When the TS2 structure on the In–N cleavage pathway of In(NH2)2(NH3)-NHIn(NH2)2(NH3) (a molecular model of InN) reacting with HCl in water (3 further explicit waters, etchant at 1 mol/L, its parts already together, a path on which the metal first binds the new group; at this point: In-N breaks) is calculated with B3LYP-D4/C-PCM, the In-N distance (bond to the leaving group) is 3.112 Å and the magnitude of the imaginary frequency is 99 cm-1.
We ran B3LYP-D4/C-PCM on the second transition state in the aqueous cleavage of the In-N bond of InF2(H2O)-NHIn(OH)2(H2O) (a cluster model of InN) by H2O2 (keeping its O-O bond) (3 further explicit waters, etchant at 1 mol/L, a path on which the metal first binds the new group; at this point: In-N breaks and 2 H transfers) and found that its In-N distance (bond to the leaving group) is 2.997 Å and its magnitude of the imaginary frequency is 158 cm-1.